{"compound": "BaPbF6", "space_group": "P-1", "method": "r²SCAN", "orientation-averaged dn/dp [10⁻³ per GPa]": 9.89, "stress-optical constant C_max [per TPa]": 13.61, "highest AO figure of merit for longitudinal acoustic waves [10⁻¹⁵ s³/kg]": 6.80, "maximum Brillouin figure of merit n⁷p²/(ρv) [10⁻⁹ m² s/kg]": 77.8}
{"compound": "Br1 Cs1 F2", "space_group": "R-3m, rhombohedral", "method": "r2SCAN+rVV10", "orientation-averaged dn/dp [10⁻³ per GPa]": 24.80, "stress-optical constant C_max [per TPa]": 12.7, "highest AO figure of merit for longitudinal acoustic waves [10⁻¹⁵ s³/kg]": 21.47, "maximum Brillouin figure of merit n⁷p²/(ρv) [10⁻⁹ m² s/kg]": 333.4}
{"compound": "Li1 S2 Sc1", "space_group": "R-3m, rhombohedral", "method": "r2SCAN+rVV10", "orientation-averaged dn/dp [10⁻³ per GPa]": 15.22, "stress-optical constant C_max [per TPa]": 6.45, "highest AO figure of merit for longitudinal acoustic waves [10⁻¹⁵ s³/kg]": 14.9, "maximum Brillouin figure of merit n⁷p²/(ρv) [10⁻⁹ m² s/kg]": 753}
{"compound": "Bi1 Rb1 S2", "space_group": "C2/c, monoclinic", "method": "r2SCAN+rVV10", "orientation-averaged dn/dp [10⁻³ per GPa]": 77.16, "stress-optical constant C_max [per TPa]": 106.65, "highest AO figure of merit for longitudinal acoustic waves [10⁻¹⁵ s³/kg]": 342.11, "maximum Brillouin figure of merit n⁷p²/(ρv) [10⁻⁹ m² s/kg]": 2762}
{"compound": "Br4 Cu2 Na1 Rb1", "space_group": "I222, orthorhombic", "method": "r²SCAN", "orientation-averaged dn/dp [10⁻³ per GPa]": 74.06, "stress-optical constant C_max [per TPa]": 43.2, "highest AO figure of merit for longitudinal acoustic waves [10⁻¹⁵ s³/kg]": 112.93, "maximum Brillouin figure of merit n⁷p²/(ρv) [10⁻⁹ m² s/kg]": 794.1}
{"compound": "cesium bromodiiodide (CsI2Br)", "space_group": "Cmc21, orthorhombic", "method": "r2SCAN+rVV10", "orientation-averaged dn/dp [10⁻³ per GPa]": 56.32, "maximum Brillouin figure of merit n⁷p²/(ρv) [10⁻⁹ m² s/kg]": 3644}
{"compound": "O3 Ti1 Tl2", "space_group": "P-1, triclinic", "method": "r²SCAN", "orientation-averaged dn/dp [10⁻³ per GPa]": 67.02, "highest AO figure of merit for longitudinal acoustic waves [10⁻¹⁵ s³/kg]": 216.06, "maximum Brillouin figure of merit n⁷p²/(ρv) [10⁻⁹ m² s/kg]": 2122.2}
{"compound": "strontium zinc oxysulfide (SrZnOS)", "space_group": "P63mc, hexagonal", "method": "r2SCAN+rVV10", "orientation-averaged dn/dp [10⁻³ per GPa]": 2.15, "stress-optical constant C_max [per TPa]": 9.58, "highest AO figure of merit for longitudinal acoustic waves [10⁻¹⁵ s³/kg]": 1.40, "maximum Brillouin figure of merit n⁷p²/(ρv) [10⁻⁹ m² s/kg]": 93.0}
{"compound": "InAlSiS4", "space_group": "I222", "method": "r2SCAN+rVV10", "orientation-averaged dn/dp [10⁻³ per GPa]": 75.20, "stress-optical constant C_max [per TPa]": 34.9, "highest AO figure of merit for longitudinal acoustic waves [10⁻¹⁵ s³/kg]": 173.72, "maximum Brillouin figure of merit n⁷p²/(ρv) [10⁻⁹ m² s/kg]": 2697.1}
{"compound": "Al2 Ba1 I6 Te1", "space_group": "P1, triclinic", "method": "r2SCAN+rVV10", "orientation-averaged dn/dp [10⁻³ per GPa]": 91.61, "stress-optical constant C_max [per TPa]": 40.15, "highest AO figure of merit for longitudinal acoustic waves [10⁻¹⁵ s³/kg]": 210.9, "maximum Brillouin figure of merit n⁷p²/(ρv) [10⁻⁹ m² s/kg]": 1106.9}
{"compound": "Bi1 Cl2 S1 Tl1", "space_group": "Pnma, orthorhombic", "method": "r2SCAN+rVV10", "orientation-averaged dn/dp [10⁻³ per GPa]": 56.36, "highest AO figure of merit for longitudinal acoustic waves [10⁻¹⁵ s³/kg]": 291.4, "maximum Brillouin figure of merit n⁷p²/(ρv) [10⁻⁹ m² s/kg]": 1594.5}
{"compound": "Na3ScCl6", "space_group": "P21/c", "method": "r2SCAN+rVV10", "orientation-averaged dn/dp [10⁻³ per GPa]": 17.43, "stress-optical constant C_max [per TPa]": 6.4, "highest AO figure of merit for longitudinal acoustic waves [10⁻¹⁵ s³/kg]": 8.34, "maximum Brillouin figure of merit n⁷p²/(ρv) [10⁻⁹ m² s/kg]": 211.4}
{"compound": "Ba1 La2 Te4", "space_group": "P2/m, monoclinic", "method": "r2SCAN+rVV10", "orientation-averaged dn/dp [10⁻³ per GPa]": 39.38, "stress-optical constant C_max [per TPa]": 16.5, "highest AO figure of merit for longitudinal acoustic waves [10⁻¹⁵ s³/kg]": 54.97, "maximum Brillouin figure of merit n⁷p²/(ρv) [10⁻⁹ m² s/kg]": 1195}
{"compound": "FrHBr2", "space_group": "C2/m", "method": "r²SCAN", "orientation-averaged dn/dp [10⁻³ per GPa]": 77.41, "stress-optical constant C_max [per TPa]": 46.18, "highest AO figure of merit for longitudinal acoustic waves [10⁻¹⁵ s³/kg]": 154.6}
{"compound": "RbCuS", "space_group": "Cmcm", "method": "r2SCAN+rVV10", "orientation-averaged dn/dp [10⁻³ per GPa]": 38.70, "stress-optical constant C_max [per TPa]": 41.5, "highest AO figure of merit for longitudinal acoustic waves [10⁻¹⁵ s³/kg]": 61.94, "maximum Brillouin figure of merit n⁷p²/(ρv) [10⁻⁹ m² s/kg]": 740.9}
{"compound": "BaCN2", "space_group": "Pnnm", "method": "r²SCAN", "orientation-averaged dn/dp [10⁻³ per GPa]": 9.58, "stress-optical constant C_max [per TPa]": 67.54, "highest AO figure of merit for longitudinal acoustic waves [10⁻¹⁵ s³/kg]": 14.99, "maximum Brillouin figure of merit n⁷p²/(ρv) [10⁻⁹ m² s/kg]": 477.8}